DFT results

[PBEsol] silver indium antimonide (Ag2In2Sb) (Cm, #8): mean distance between the antimony site and the 11 closest atoms = 3.136 angstrom